With PET-OMat-S (machine-learned potential), we obtain for Zr2GaSe3S (C2/m) a shear modulus (Hill average) of 19.92 GPa, a Young's modulus (Hill average) of 49.53 GPa, a highest zone-centre vibration of the computed cell of 287.6 cm⁻¹, an energy of mixing from Zr2GaSe4 and Zr2GaS4 in the P2/m structure of 4.457 meV/atom, a Poisson's ratio (Hill average) of 0.243 and a longitudinal speed of sound in a polycrystal of 3.522 km/s.
Calculations on NbPtNi4 (F-43m) with SevenNet-0 (machine-learned potential) yield a shear modulus (Hill average) of 63.86 GPa, a Young's modulus (Hill average) of 174.3 GPa, an elastic constant C11 of 281.1 GPa, an elastic constant C12 of 182.8 GPa, an elastic constant C44 of 76.08 GPa and a highest zone-centre vibration of the computed cell of 384.5 cm⁻¹.
Calculations on CrCoIr2 (P4/mmm, no. 123) with MACE-MPA-0 (machine-learned potential) yield a shear modulus (Hill average) of 188.3 GPa, a Young's modulus (Hill average) of 461.6 GPa, a Poisson's ratio (Hill average) of 0.225, a longitudinal speed of sound in a polycrystal of 5.809 km/s, a transverse speed of sound in a polycrystal of 3.459 km/s and an elastic Debye temperature of 484.1 K.
With DFT-PBEsol, we obtain for AlGa3Si2O10 (Cm, no. 8) a shear modulus (Hill average) of 91.40 GPa, a Young's modulus (Hill average) of 240.1 GPa, a highest zone-centre vibration of the computed cell of 928.6 cm⁻¹, an energy of mixing from Al2SiO5 and Ga2SiO5 in the Cmcm structure of 4.322 meV/atom, a Poisson's ratio (Hill average) of 0.314 and a longitudinal speed of sound in a polycrystal of 8.421 km/s.
With PET-OMat-S (machine-learned potential), we obtain for KLiZnTe2 (I-4m2, no. 119) a shear modulus (Hill average) of 8.13 GPa, a Young's modulus (Hill average) of 21.45 GPa, an elastic constant C11 of 47.85 GPa, an elastic constant C12 of 5.53 GPa, an elastic constant C13 of 9.97 GPa and an elastic constant C33 of 33.54 GPa.
Calculations on Hf3CuC (Cmcm, no. 63) with PET-OMAD-S (machine-learned potential) yield a shear modulus (Hill average) of 65.01 GPa, a Young's modulus (Hill average) of 168.5 GPa, a Poisson's ratio (Hill average) of 0.296, a longitudinal speed of sound in a polycrystal of 4.219 km/s, a transverse speed of sound in a polycrystal of 2.272 km/s and an elastic Debye temperature of 299.0 K.
Calculations on InCu3O2 (Cmce) with SevenNet-l3i5 (machine-learned potential) yield a shear modulus (Hill average) of 6.92 GPa, a Young's modulus (Hill average) of 19.85 GPa, a Poisson's ratio (Hill average) of 0.435, a longitudinal speed of sound in a polycrystal of 3.166 km/s, a transverse speed of sound in a polycrystal of 1.075 km/s and an elastic Debye temperature of 145.7 K.
Calculations on CaMg3O8 (R-3, no. 148) with SevenNet-l3i5 (machine-learned potential) yield a shear modulus (Hill average) of 55.56 GPa, a Young's modulus (Hill average) of 141.4 GPa, a highest zone-centre vibration of the computed cell of 946.4 cm⁻¹, an energy of mixing from MgO2 and CaO2 in the Pa-3 structure of -5.519 meV/atom, a Poisson's ratio (Hill average) of 0.273 and a longitudinal speed of sound in a polycrystal of 7.509 km/s.
With DFT-HSE06, we obtain for Rb5CuSb2 (R-3m, no. 166) a shear modulus (Hill average) of 4.92 GPa, a Young's modulus (Hill average) of 13.36 GPa, an elastic constant C11 of 28.55 GPa, an elastic constant C12 of 12.91 GPa, an elastic constant C13 of 4.62 GPa and an elastic constant C33 of 38.64 GPa.
Calculations on Rb2AsSnH (P21/m, no. 11) with PET-OMat-S (machine-learned potential) yield a shear modulus (Hill average) of 7.58 GPa, a Young's modulus (Hill average) of 19.72 GPa, a highest zone-centre vibration of the computed cell of 1316 cm⁻¹, a Poisson's ratio (Hill average) of 0.301, a longitudinal speed of sound in a polycrystal of 2.683 km/s and a transverse speed of sound in a polycrystal of 1.433 km/s.
With MACE-MPA-0 (machine-learned potential), we obtain for Ag4MnCoAl2S8 (C2, no. 5) a shear modulus (Hill average) of 13.04 GPa, a Young's modulus (Hill average) of 36.48 GPa, a highest zone-centre vibration of the computed cell of 389.9 cm⁻¹, an energy of mixing from Ag2MnAlS4 and Ag2CoAlS4 in the I-4 structure of 1.168 meV/atom, a Poisson's ratio (Hill average) of 0.399 and a longitudinal speed of sound in a polycrystal of 4.328 km/s.
Calculations on MgHgPb2P4 (I-4, no. 82) with DFT-PBEsol yield a shear modulus (Hill average) of 23.19 GPa, a Young's modulus (Hill average) of 61.06 GPa, an elastic constant C11 of 73.81 GPa, an elastic constant C12 of 47.02 GPa, an elastic constant C13 of 45.42 GPa and an elastic constant C33 of 75.61 GPa.
With DFT-PBEsol, we obtain for Ga3AlAs2Sb2 (Amm2, no. 38) a shear modulus (Hill average) of 33.67 GPa, a Young's modulus (Hill average) of 84.86 GPa, a Poisson's ratio (Hill average) of 0.260 and a Vickers hardness (empirical estimate) of 5.084 GPa.
Calculations on Sn4HgSe5 (C2/m, no. 12) with MACE-MPA-0 (machine-learned potential) yield a shear modulus (Hill average) of 6.66 GPa, a Young's modulus (Hill average) of 19.07 GPa, a Poisson's ratio (Hill average) of 0.432, a longitudinal speed of sound in a polycrystal of 2.898 km/s, a transverse speed of sound in a polycrystal of 1.004 km/s and an elastic Debye temperature of 113.4 K.
Calculations on RbCuTe3 (C2/c, no. 15) with DFT-PBEsol yield a shear modulus (Hill average) of 5.62 GPa, a Young's modulus (Hill average) of 15.78 GPa, a Poisson's ratio (Hill average) of 0.404, a longitudinal speed of sound in a polycrystal of 2.492 km/s, a transverse speed of sound in a polycrystal of 1.002 km/s and an elastic Debye temperature of 106.9 K.
With PET-OMat-S (machine-learned potential), we obtain for LaZnNiGe2 (I-4m2) a shear modulus (Hill average) of 40.13 GPa, a Young's modulus (Hill average) of 105.0 GPa, an elastic constant C11 of 161.1 GPa, an elastic constant C12 of 48.62 GPa, an elastic constant C13 of 65.93 GPa and an elastic constant C33 of 140.8 GPa.
With PET-OMat-S (machine-learned potential), we obtain for Cd2HgSSeTe (C2) a shear modulus (Hill average) of 14.54 GPa, a Young's modulus (Hill average) of 39.07 GPa, a highest zone-centre vibration of the computed cell of 243.9 cm⁻¹, an energy of mixing from Cd3SSeTe and Hg3SSeTe in the Imm2 structure of -6.495 meV/atom, a Poisson's ratio (Hill average) of 0.344 and a longitudinal speed of sound in a polycrystal of 3.202 km/s.
With Stillinger-Weber (force field), we obtain for Hg3Zn3Se2S2Te2 (Cm) a shear modulus (Hill average) of 24.77 GPa, a Young's modulus (Hill average) of 65.92 GPa, a highest zone-centre vibration of the computed cell of 412.6 cm⁻¹, an energy of mixing from Hg3Zn3Se4Te2 and Hg3Zn3S4Te2 in the Cm structure of -4.802 meV/atom, a Poisson's ratio (Hill average) of 0.331 and a longitudinal speed of sound in a polycrystal of 3.812 km/s.
With MACE-MPA-0 (machine-learned potential), we obtain for HfNi6Zn (P-6m2, no. 187) a shear modulus (Hill average) of 60.57 GPa, a Young's modulus (Hill average) of 162.1 GPa, an elastic constant C11 of 249.1 GPa, an elastic constant C12 of 140.4 GPa, an elastic constant C13 of 109.4 GPa and an elastic constant C33 of 288.1 GPa.
With MACE-MPA-0 (machine-learned potential), we obtain for CsRbIn2As2O (Cm, no. 8) a shear modulus (Hill average) of 13.39 GPa, a Young's modulus (Hill average) of 33.56 GPa, a highest zone-centre vibration of the computed cell of 519.5 cm⁻¹, an energy of mixing from Cs2In2As2O and Rb2In2As2O in the C2/m structure of 2.820 meV/atom, a Poisson's ratio (Hill average) of 0.254 and a longitudinal speed of sound in a polycrystal of 2.870 km/s.
Calculations on InBP2 (R3m, no. 160) with PET-MAD-S 1.6 (machine-learned potential) yield a shear modulus (Hill average) of 44.74 GPa, a Young's modulus (Hill average) of 115.0 GPa, an elastic constant C11 of 132.6 GPa, an elastic constant C12 of 43.09 GPa, an elastic constant C13 of 63.41 GPa and an elastic constant C33 of 238.2 GPa.
Calculations on Ga3Al5As6Sb2 (R3m) with PET-MAD-S 1.6 (machine-learned potential) yield a shear modulus (Hill average) of 36.35 GPa, a Young's modulus (Hill average) of 91.06 GPa, an elastic constant C11 of 114.4 GPa, an elastic constant C12 of 37.05 GPa, an elastic constant C13 of 30.22 GPa and an elastic constant C33 of 128.1 GPa.
Calculations on InAl2BP4 (Amm2) with DFT-PBEsol yield a shear modulus (Hill average) of 47.90 GPa, a Young's modulus (Hill average) of 121.2 GPa, a Poisson's ratio (Hill average) of 0.265, a Vickers hardness (empirical estimate) of 7.232 GPa, a longitudinal speed of sound in a polycrystal of 6.757 km/s and a transverse speed of sound in a polycrystal of 3.821 km/s.
Calculations on Cd2ZnS2Te (P3m1, no. 156) with PET-OMat-S (machine-learned potential) yield a shear modulus (Hill average) of 18.78 GPa, a Young's modulus (Hill average) of 49.96 GPa, an elastic constant C11 of 76.47 GPa, an elastic constant C12 of 40.26 GPa, an elastic constant C13 of 29.80 GPa and an elastic constant C33 of 88.40 GPa.
Calculations on Ta4Ni3PtSi4 (P-43m) with PET-OMat-S (machine-learned potential) yield a shear modulus (Hill average) of 57.88 GPa, a Young's modulus (Hill average) of 156.9 GPa, a highest zone-centre vibration of the computed cell of 351.1 cm⁻¹, an energy of mixing from TaPtSi and TaNiSi in the F-43m structure of -5.804 meV/atom, a Poisson's ratio (Hill average) of 0.356 and a longitudinal speed of sound in a polycrystal of 4.942 km/s.
Calculations on HfCo6Zn5 (Cmmm) with MACE-MPA-0 (machine-learned potential) yield a shear modulus (Hill average) of 46.54 GPa, a Young's modulus (Hill average) of 127.6 GPa, a Poisson's ratio (Hill average) of 0.370, a longitudinal speed of sound in a polycrystal of 4.890 km/s, a transverse speed of sound in a polycrystal of 2.218 km/s and an elastic Debye temperature of 320.2 K.
Calculations on aluminium nitride (F-43m, no. 216) with DFT (LDA) yield a shear modulus (Hill average) of 128.1 GPa, a Young's modulus (Hill average) of 317.7 GPa, an elastic constant C11 of 297.9 GPa, an elastic constant C12 of 156.2 GPa, an elastic constant C44 of 190.4 GPa and a Poisson's ratio (Hill average) of 0.240. Experimentally, AlN (P63mc) has a shear modulus of 128 GPa (isotropic average) and a Young's modulus of 345 GPa (bulk value). Experimentally, AlN (hexagonal, P63mc) has a Poisson's ratio of 0.25 (ceramic).
Calculations on Ca2ZnO3 (Cmc21, no. 36) with SevenNet-l3i5+D3(BJ) (machine-learned potential) yield a shear modulus (Hill average) of 30.09 GPa, a Young's modulus (Hill average) of 81.51 GPa, a Poisson's ratio (Hill average) of 0.354, a longitudinal speed of sound in a polycrystal of 6.064 km/s, a transverse speed of sound in a polycrystal of 2.880 km/s and an elastic Debye temperature of 393.2 K.
Calculations on Hg5SeTe4 (I-4, no. 82) with PET-OMAD-S (machine-learned potential) yield a shear modulus (Hill average) of 11.66 GPa, a Young's modulus (Hill average) of 31.97 GPa, an elastic constant C11 of 53.67 GPa, an elastic constant C12 of 33.45 GPa, an elastic constant C13 of 37.22 GPa and an elastic constant C33 of 49.21 GPa.
With PET-MAD-S 1.6 (machine-learned potential), we obtain for VCd3Ga3 (R-3m, no. 166) a shear modulus (Hill average) of 37.07 GPa, a Young's modulus (Hill average) of 96.29 GPa, an elastic constant C11 of 155.8 GPa, an elastic constant C12 of 59.82 GPa, an elastic constant C13 of 46.32 GPa and an elastic constant C33 of 113.1 GPa.
Calculations on Ti6NbBi (Amm2, no. 38) with PET-OMat-S (machine-learned potential) yield a shear modulus (Hill average) of 31.55 GPa, a Young's modulus (Hill average) of 86.10 GPa, a Poisson's ratio (Hill average) of 0.365, a longitudinal speed of sound in a polycrystal of 4.707 km/s, a transverse speed of sound in a polycrystal of 2.172 km/s and an elastic Debye temperature of 276.5 K.
With SevenNet-0 (machine-learned potential), we obtain for BaGe2Sb2 (C2/m, no. 12) a shear modulus (Hill average) of 9.16 GPa, a Young's modulus (Hill average) of 24.74 GPa, a Poisson's ratio (Hill average) of 0.351, a longitudinal speed of sound in a polycrystal of 2.688 km/s, a transverse speed of sound in a polycrystal of 1.290 km/s and an elastic Debye temperature of 136.4 K.